Calculated properties

We ran HSE06 on r2SCAN geometries on a Zn atom (neighbours O at 1.97, 1.97 and 2.02 Å; H at 1.64 Å; nearest metal Zn at 3.10 Å; 1.64 Å from the defect) at interstitial H (charge -1; as H on metal; nearest metals Zn at 1.6 Å, In at 2.0 Å, Ga at 2.9 Å, Ga at 3.1 Å and In at 3.3 Å) in amorphous InGaZnO4 of low density (5.24 g/cm³) (remark: such values missed their lab check; a learned potential made the glass; usually not the lowest form at this charge) and found that its ⁶⁷Zn NMR quadrupolar coupling parameter C_Q is 9.6 MHz and its EFG tensor asymmetry is 0.25.